According to vdW-DF-cx, the (100) surface of PtPdSi (I-4m2) (12.1 Å film) has a density of states within about 0.2 eV of the Fermi energy of 0.312 states/eV per atom. According to DFT (PBEsol), the (0001) face of GaVSb (P3112, No. 151) (9.3 Å film) has a density of states within about 0.2 eV of the Fermi energy of 0.816 states/eV per atom, a spin polarization near the Fermi level of 2.34 % and a maximum atom-resolved spin moment of 1.775 μB. At the DFT (PBEsol) level, FeCo2 (P-3m1) shows a density of states within about 0.2 eV of the Fermi energy of 1.085 states/eV per atom, an avg. Fermi velocity vF of 2.895 10⁵ m/s, a spin polarization near the Fermi level of -50.30 % and a maximum atom-resolved spin moment of 2.328 μB. At the DFT-LDA level, the (100) face of InPt2As (Pmn21, No. 31) (7.4 Å film) shows a density of states within about 0.2 eV of the Fermi energy of 0.376 states/eV per atom. At the DFT-LDA level, the (10-10) face of BiIn (P63/mmc, No. 194) (10.8 Å film) shows a density of states within about 0.2 eV of the Fermi energy of 0.623 states/eV per atom. At the DFT (PBE) level, a (001)-oriented slab of TaC (about 9 Å thick) shows a density of states within about 0.2 eV of the Fermi energy of 0.306 states/eV per atom. At the WC level, the (100) face of MgBaSi (P4/nmm, No. 129) (11.5 Å film) shows a density of states within about 0.2 eV of the Fermi energy of 0.299 states/eV per atom. According to WC, the (110) face of Ti2HfN3 (I4/mmm, No. 139) (6.5 Å film) has a density of states within about 0.2 eV of the Fermi energy of 0.356 states/eV per atom. At the DFT-LDA level, the (010) face of MoNbAs2 (P21/m, No. 11) (5.2 Å film) shows a density of states within about 0.2 eV of the Fermi energy of 0.566 states/eV per atom. According to r2SCAN meta-GGA, the (010) face of NiFeB2 (Pmc21, No. 26) (3.9 Å film) (remark: doubtful) has a density of states within about 0.2 eV of the Fermi energy of 1.054 states/eV per atom. At the DFT-LDA level, MgNSe3 (R-3) shows a density of states within about 0.2 eV of the Fermi energy of 0.159 states/eV per atom. According to r2SCAN meta-GGA, the (111) surface of L12 Au3Ag (Pm-3m) (4.7 Å film) has a density of states within about 0.2 eV of the Fermi energy of 0.282 states/eV per atom. According to DFT (PBE), MoZrN2 (P-6m2, No. 187) has a density of states within about 0.2 eV of the Fermi energy of 0.535 states/eV per atom. At the DFT (PBEsol) level, Al4Ni3 (C2/m, No. 12) shows a density of states within about 0.2 eV of the Fermi energy of 0.496 states/eV per atom. At the PBE+D3(BJ) level, Pb3GeSn2 (Imm2) shows a density of states within about 0.2 eV of the Fermi energy of 0.187 states/eV per atom. According to DFT-LDA, a sheet of VPBr (P3m1) (2 layers) has a density of states within about 0.2 eV of the Fermi energy of 0.817 states/eV per atom, a spin polarization near the Fermi level of 87.28 % and a maximum atom-resolved spin moment of 0.909 μB. According to r2SCAN+SOC, ZrTa2C3 (P-3m1) has a density of states within about 0.2 eV of the Fermi energy of 0.274 states/eV per atom. According to optB88-vdW, the (001) surface of Ti5Te4 (I4/m) (7.4 Å film) has a density of states within about 0.2 eV of the Fermi energy of 1.432 states/eV per atom. According to DFT-LDA, SnVS4 (P2/m, No. 10) has a density of states within about 0.2 eV of the Fermi energy of 0.489 states/eV per atom, a spin polarization near the Fermi level of 32.26 % and a maximum atom-resolved spin moment of 0.569 μB. At the PW91 level, the (11-20) face of Fe2SeTe (P-6m2, No. 187) (7.8 Å film) shows a density of states within about 0.2 eV of the Fermi energy of 1.326 states/eV per atom, a spin polarization near the Fermi level of -27.90 % and a maximum atom-resolved spin moment of 2.089 μB. At the r2SCAN meta-GGA level, the (010) surface of Ta2WMo2 (Fmmm) (9.1 Å film) shows a density of states within about 0.2 eV of the Fermi energy of 0.688 states/eV per atom. At the DFT (PBE) level, AgAu (R-3m, No. 166) shows a density of states within about 0.2 eV of the Fermi energy of 0.289 states/eV per atom and an avg. Fermi velocity vF of 13.20 10⁵ m/s. At the DFT (PBE) level, a (100)-oriented slab of ZrTaN (about 8 Å thick) shows a density of states within about 0.2 eV of the Fermi energy of 0.837 states/eV per atom. According to DFT (PBEsol), the (010) face of PdPtSi2 (P21/m, No. 11) (5.3 Å film) has a density of states within about 0.2 eV of the Fermi energy of 0.422 states/eV per atom. At the DFT (PBEsol) level, the (010) face of MgSb2 (P21/m, No. 11) (4.0 Å film) shows a density of states within about 0.2 eV of the Fermi energy of 0.454 states/eV per atom. At the DFT (PBEsol) level, Ti2SiGe (P-6m2, No. 187) (remark: doubtful) shows a density of states within about 0.2 eV of the Fermi energy of 0.493 states/eV per atom. According to DFT-LDA, the (110) surface of RhAl3 (P4/mmm) (4.0 Å film) has a density of states within about 0.2 eV of the Fermi energy of 0.608 states/eV per atom. According to DFT (PBE), Mn2NiZn (P4/mmm) has a density of states within about 0.2 eV of the Fermi energy of 0.716 states/eV per atom, an avg. Fermi velocity vF of 3.311 10⁵ m/s, a spin polarization near the Fermi level of -45.07 % and a maximum atom-resolved spin moment of 3.389 μB. At the DFT (PBE) level, the (11-20) surface of HfZrCN (R3m) (6.5 Å film) (remark: doubtful) shows a density of states within about 0.2 eV of the Fermi energy of 0.502 states/eV per atom. At the rev-vdW-DF2 level, 1T-VS2 shows a density of states within about 0.2 eV of the Fermi energy of 0.723 states/eV per atom and an avg. Fermi velocity vF of 3.184 10⁵ m/s. According to DFT-LDA, a sheet of TaSe2 (P63/mmc) (3 layers) has a density of states within about 0.2 eV of the Fermi energy of 0.819 states/eV per atom. According to PBE+rVV10L, the (001) face of Ir (17.3 Å film) has a density of states within about 0.2 eV of the Fermi energy of 0.949 states/eV per atom.